Calculated properties

Crystal  Symmetry  Case  Functional  Remark  Result
diamond cubic Si  -  Sc interstitial (Sc(i)), net spin moment: 2 μB for charge +1, 3 μB for charge 0  DD-r²SCAN  the spin is unsure; such values missed their lab check  PL band width W(0 K) for electron capture by the +1 state 0.08 eV; emission FWHM at 0 K for hole capture in charge state 0 0.10 eV
the gas-phase dissociation Mo(EtCp)(CO)2 → Mo(EtCp)(CO) + CO  -  -  PBE0-D3(BJ)//ωB97X-D3(BJ)  not checked against measurements  bond cleavage energy at 0 K 2.21 eV
CH3C(CH)CC(CH2)CH3* → CH3C(CH)CC(CH)CH3* + H* on Ru(10-11)  -  -  r²SCAN+rVV10//rev-vdW-DF2  the same calculation in rev-vdW-DF2 missed its lab check  forward activation barrier from the adsorbed reactant 0.47 eV
decomposition of MoCl5* to MoCl4* + Cl* over silicon-terminated tetragonal MoSi2(112) with preadsorbed molybdenum (19.4 atoms/nm²)  -  slab cell with a surface area of 1.24 nm²  optB88-vdW//rev-vdW-DF2  the same calculation in rev-vdW-DF2 missed its lab check on clean surfaces' barriers; the saddle has no imaginary mode on a rigid slab; the clean surface's value is doubtful; further bonds break past the saddle  ΔEa,app (covered − clean), with gas-phase reference states -4.60 eV
the gas-phase reaction WCl5 + SiF(OSiH3)3 → WCl4F + SiCl(OSiH3)3  -  second reactant: a molecular model of a fluoride; surface modeled: silica  CCSD(T)//ωB97X-D3(BJ)  not checked against measurements; strong spin-orbit coupling is left out  ΔrH(298 K) 38.5 kJ mol⁻¹
amorphous multicomponent oxide with In, Ga and Zn cations in a mole ratio of 1:3:6  -  Zn atom (bonded to 4 O; 3.31 Å from the defect) at an O vacancy (charge +2; the missing O was bonded to 1 In and 3 Zn; nearest metals Zn at 2.2 Å, In at 2.4 Å, Zn at 2.8 Å, Ga at 3.0 Å and Zn at 3.0 Å)  HSE06 on r²SCAN geometries  such values missed their lab check; a learned potential made the glass  ⁶⁷Zn quadrupole coupling C_Q (eQV_zz/h) -23.6 MHz
Si dangling bond, Si_3 backbonds, near the SiO2/Si0.75Ge0.25(001) interface with Si0.75Ge0.25 pseudomorphic to Si  -  z = 0.8 Å into Si0.75Ge0.25, with z = 0 at interface 2  HSE06  one site in one model  total spin magnetic moment (q = +1) 0.00 μ_B; nearest-neighbour distance of the Si atom (Si–Si), q = +1 2.31 Å; intrinsic atomic orbital charge, Si atom, q = +1 0.24 e
gas-phase dissociative electron attachment e⁻ + GeMe3(OSiH3) → GeMe3⁻ + SiH3O  -  -  B2GP-PLYP-D3(BJ)//ωB97X-D3(BJ)  not checked against measurements  thermodynamic threshold (T = 0 K) 3.76 eV
the aqueous oxidation of the Si-Ge bond of Si(GeH3)(OH)2-GeH3 (a cluster model of SiGe) by H2O2  -  3 further explicit waters, etchant at 1 mol/L, multistep oxidation  ωB97M-V/C-PCM//B3LYP-D4  this method missed its lab check; the change with temperature is unreliable; ωB97M-V's barriers for Ge and SiGe are far above those from measured etch rates  log10(k_Eyring/s⁻¹) per bond at 80 °C with 1 mol/L etchant -3.7
hydrogenated a-SiCN containing 21 atom % H (Si46N32C26H28 supercell)  -  reaction Si-N + H2O → Si-OH + H-N of one molecule with one Si-N bond, single representative site, d(Si–N) = 1.79 Å, attacked Si coordination: 3 N + 1 C, leaving N coordination: 3 Si, ∠Si–N–Si = 116° and 120° to the breaking bond  r²SCAN+rVV10  the glass is a bond-switching model; this glass's gap and easiest reactions may be those of defects  theoretical electronic gap of the cell at k = 0 before the gas molecule enters 3.15 eV; theoretical Eg (supercell, Γ, pre-reaction complex) 3.15 eV
gas-phase ligand-exchange TS for RhCl(CO)2 + AlH(CH3)2 → RhH(CO)2 + Al(CH3)2Cl  -  elementary reaction 2 of 2 in the spin-singlet route  ωB97X-D3(BJ)  -  Al–Cl distance (bond formed in the reaction) 2.18 Å; Mayer bond index of the Al-Cl bond that the reaction creates 0.87
Si(001)–Si4O5N2 interface  -  Si atom (bonded to 1 O at 1.65 Å and 3 Si at 2.34 to 2.38 Å; 5.0 Å from the defect's centre; 2.3 Å into the Si from the interface) at interstitial H (charge 0; spin moment 1 μB; 0.4 Å into the Si from the interface) in a stack  r²SCAN ΔSCF on HSE06 geometries  atoms' shifts narrowly missed their lab check; one small model of the interface; the mean of any spin-split line; the frozen core made Si's shifts 12% too large in test molecules  ΔEB(Si 2p) referenced to the mean EB inside the Si without the defect 0.53 eV
CH3CH(CH3)NC(CH3)N* → CH3C(CH3)NC(CH3)N* + H* on Cu(111)  -  -  harmonic transition-state theory on r²SCAN+rVV10//rev-vdW-DF2  the same calculation in rev-vdW-DF2 missed its lab check on barriers  log10 kf(200 °C) in s⁻¹ 4.3; log10 kf(300 °C) in s⁻¹ 5.9; log10 kf(400 °C) in s⁻¹ 7.1; common logarithm of the rate constant of the back reaction in s⁻¹ per site, at 300 °C and unit coverages 7.3
Be-substituted polar orthorhombic ZrO2 with Be on 3.12% of cation sites and 1.56% of the O sites vacant to compensate it  -  (111) film, biaxial strain ε = -2%, one quasi-random cation arrangement in a Zr31BeO63 cell  LDA  not checked against measurements  lattice parameter a 5.171 Å; unit-cell dimension along the b axis 4.995 Å; c-axis length 4.978 Å
F⁻ formation from CF3CF=CH2 by gas-phase DEA with CH2CFCF2 as the neutral co-product  -  parent molecule: 2,3,3,3-tetrafluoropropene  CCSD(T)//ωB97X-D3(BJ)  not checked against measurements  thermodynamic threshold (T = 0 K) 1.72 eV
bilayer of WSSe (Se-W-S from the bottom) on MoSe2 with its upper layer shifted 5/6 of the cell's long diagonal from AbA AbA stacking  -  sites lettered from the bottom, anions in capitals, strained to a common lattice, AbA BcB is at 1/3  r²SCAN+rVV10  not checked against measurements  stacking energy relative to AbA BcB 40.66 meV per unit cell; van der Waals gap (distance between facing atomic planes) 3.632 Å; electrostatic potential jump from the vacuum below to the vacuum above -671.4 mV
the reaction P2* → 2 P* on Si-terminated MnP-type RhSi(011) (axes b < a < c)  -  -  rev-vdW-DF2  this method missed its lab check  forward activation barrier from the adsorbed reactant 0.37 eV
In0.5Ga0.5As (110) surface, no adsorbates  -  etch step *AsH2 + *AsH → *As + AsH3(g) (AsH3 forming from AsH2 and a neighbouring AsH; once the site has reacted with 3 HF), 1.46 nm² slab cell  ωB97M-V//r²SCAN+rVV10  not checked against measurements; a higher saddle may lie on the way; the alloy is an ordered stand-in; the initial surface may have a lower form; the saddle covers only a later part of the step; the saddle covers only part of the step  reverse barrier from the adsorbed products 0.46 eV
dimerized (100) surface of Si0.5Ge0.5 with (2×1) periodicity and one hydrogen atom adsorbed on each dimer atom  -  adsorbed product of the step Si-H* + MoO2Cl2 → Si-MoO2Cl* + HCl, surface coverage 0.82 nm⁻²  r²SCAN on r²SCAN+rVV10 geometries  one random arrangement of the alloy; the product may have lower forms  change in the vacuum energy level from the adsorbate-free to the adsorbate-covered surface 0.50 eV
tetragonal TiPbO3  -  Mg interstitial (Mg(i)), under the most favourable growth conditions for the dopant, Δμ_Mg = -3.49 eV relative to the elemental phase  r²SCAN with HSE06 band edges  a lower state may be missing; not checked against measurements  formation energy at the VBM for charge state +2 -0.89 eV; formation energy at the VBM for charge state +1 1.94 eV; E_form (EF at midgap) 2.16 eV
La-substituted polar orthorhombic Hf0.5Zr0.5O2 with La on 6.25% of cation sites and 1.56% of the O sites vacant to compensate it  -  polar-phase (111) in-plane lattice, ε∥ = -2%, this phase in its lowest-energy epitaxial orientation, single quasirandom Hf15Zr15La2O63 supercell  r²SCAN+rVV10  -  effective coordination number of La 6.6; average bond distance of La to its bonded neighbors 2.385 Å; effective coordination number of Hf 6.7; average bond distance of Hf to its bonded neighbors 2.119 Å; effective coordination number of Zr 6.5; average bond distance of Zr to its bonded neighbors 2.126 Å
Al3YN4  Cm  Ru interstitial (Ru(i)), alloy with an ordered atomic arrangement  r²SCAN with HSE06 band edges  a lower state may be missing; less sure for a partly filled d or f shell; the host's gap may be too narrow; the guest may have taken a host atom's site  transition level ε(2+/0) measured from the VBM 2.33 eV; transition level ε(2+/0) measured down from the CBM 1.38 eV
gas-phase ion-pair formation e⁻ + Mo(NtBu)2(NH2)2 → Mo(NtBu)2(NH2)⁺ + NH2⁻ + e⁻  -  -  r²SCAN-D4//ωB97X-D3(BJ)  not checked against measurements  thermodynamic threshold (T = 0 K) 9.49 eV
solution-phase oxidation by HO2⁻ of the Si–Si linkage in Si(OH)F2–SiH3 (a cluster mimicking silicon, with water as solvent)  -  1 M etchant, +3 explicit H2O, multi-step oxidation  ωB97M-V/C-PCM//B3LYP-D4  this method missed its lab check  ΔG(separated reactants → reactant complex) at 25 °C -35.7 kJ mol⁻¹; free energy of activation from the separated reactants to the first transition state at 25 °C (Si–O bond formation with 2 hydrogen transfers) -1.4 kJ mol⁻¹; free energy ΔG of the reaction intermediate referenced to infinitely separated reactants (adduct, 25 °C) -46.8 kJ mol⁻¹; second transition-state free energy at 25 °C for silicon–oxygen bond formation with hydrogen transfer and cleavage of the Si–Si and O–O bonds, referenced to infinitely separated reactants -16.7 kJ mol⁻¹; relative Gibbs energy of the post-reaction complex (25 °C, separated reactants as zero) -597.8 kJ mol⁻¹
gas-phase DEA channel CuCl(NH3) + e⁻ → CuCl⁻ + NH3  -  -  B2GP-PLYP-D3(BJ)//ωB97X-D3(BJ)  not checked against measurements  thermodynamic threshold (T = 0 K) 0.53 eV
amorphous Al2O3 with 7.2 OH per nm²  -  tricarbonyl(trimethylenemethane)ruthenium adsorbed on a full inhibitor layer of ethanol (bound by EtOH + OH* → C2H5O* + H2O; 5.4 per nm²), 1.11 nm² cell  transition-state theory on optB88-vdW//r²SCAN+rVV10  not checked against measurements; one patch of a glass that a learned potential made; the slab has a lower form; with estimated vibrations  log10(k_des/s⁻¹) for molecular desorption at 150 °C 9.9; log10(k_des/s⁻¹) for molecular desorption at 250 °C 11.4; log10(k_des/s⁻¹) for molecular desorption at 350 °C 12.4
nitrogen substituting for oxygen in amorphous indium gallium zinc oxide (In:Ga:Zn = 3:1:2)  -  O site, first coordination shell in the undefected structure: 3 In at 2.08, 2.09, 2.12 Å  HSE06  a learned potential made the glass; not checked against measurements, and a related check on crystals missed; a single hole may be bound too weakly; one site in one model  transition level ε(+/0) measured down from the CBM 0.92 eV; transition level ε(0/-) measured down from the CBM 0.20 eV; transition level ε(+/0) measured from the VBM 1.24 eV; transition level ε(0/-) measured from the VBM 1.95 eV
CuCl2(001) slab  -  reaction Cu(PMe3)* + PMe3(g) → Cu(PMe3)2* at a top Cu atom (originally bonded to 4 Cl), 1.67 nm² slab cell  RPBE//r²SCAN+rVV10  not checked against measurements; a lower magnetic state may exist; a state may be metastable; a structure isn't fully relaxed; another spin state is close in energy; includes a change of distant moments; its electronic state is in doubt  reaction energy for uptake of the ligand -0.51 eV
hydroxylated m-ZrO2(-111) slab with 4.5 bridge-bonded OH per nm² of surface  -  surface O atom (bonded to H and 3 Zr; donating an H bond to O; 1.3 Å below the adsorbate-free surface's top heavy atom) beside reacted tBuCOOH (split into C5H9O2 (on Zr) and H (on O)), surface coverage 0.75 nm⁻²  HSE06 ΔSCF on r²SCAN+rVV10 geometries  its lab check passed, but had no case like this; other products may be lower  EB(O 1s) (adsorbate-free surface E_vac = 0, calibrated to one experimental line) 536.17 eV; XPS chemical shift of O 1s from the substrate component 1.54 eV
reaction SiH2Cl2* → SiHCl2* + H* on Ni/Si-terminated NiSi(111) precovered with 1.9 acac per nm²  -  1.54 nm² cell, acac: acetylacetonate  rev-vdW-DF2  this method missed its lab check on clean surfaces' barriers  forward activation barrier from the adsorbed reactant 0.02 eV; reverse activation energy relative to the separately adsorbed products 1.01 eV; transition-state level on the energy profile, with the gas-phase reactant as zero -0.50 eV
a-Ga-Zn-O (cation ratio Ga:Zn = 2:1)  -  O atom (bonded to 2 Ga and 1 Zn; 3.36 Å from the defect) at an O vacancy (charge +2; the missing O was bonded to 3 Ga; nearest metals Ga at 2.4 Å, Ga at 2.5 Å, Ga at 2.6 Å, Ga at 2.8 Å and Zn at 3.0 Å)  LAK on r²SCAN geometries  such values missed their lab check; a learned potential made the glass; includes a lasting rearrangement of the glass  ¹⁷O NMR quadrupolar coupling parameter C_Q 4.81 MHz
Mg-substituted ZnO in the layered hexagonal phase, kept flat, with Mg at 50% cation-site occupancy  -  lattice-matched in plane to wurtzite (0001), biaxially strained by -3%, one SQS supercell (Zn24Mg24O48)  LDA  not checked against measurements  lattice parameter a 3.119 Å; c-axis length 5.239 Å